| Crystal | Symmetry | System | Method | Defect formation energy [eV] |
|---|---|---|---|---|
| silver tin antimonide (AgSn2Sb3) | Cc | neutral vacant antimony site (site 3 of 3), 36-atom cell, from the pure elements | GGA-PBEsol | 0.81 |